Calculated properties

Q: What does r2SCAN meta-GGA give for zinc antimonite (ZnSb$_{2}$O$_{4}$) (#135) (temperature: 900, carriers: holes, doping: 19)?
A: The μ$_{h}$ (AMSET, 900 K, second-best axis) is 0.0 cm²/(V s), the Fröhlich scattering fraction for holes in the impurity-free crystal at 900 K is 96 %, the intrinsic hole–polar-phonon scattering rate at 900 K is 902.5 per ps, the μ$_{p}$ from AMSET at 900 K and 10¹⁹ holes/cm³ is 1 cm²/(V s), the AMSET electrical conductivity at 900 K for a hole concentration of 10¹⁹ cm⁻³ is 1 S/cm and the (S²σ)_max for hole doping along the highest-PF axis (AMSET, T = 900 K) is 5.8 μW/(cm K²).